Calculated properties

compound  space group  theory  remark  result
V4Cu5O12  No. 15  HSE06  doubtful  maximum local spin moment 1.110 μ_B
CaMn3SiGe3O12  No. 148  PBEsol+SOC  not the ground state  maximum local spin moment 4.468 μ_B; maximum absolute m_orb over all atomic sites 0.001 μ_B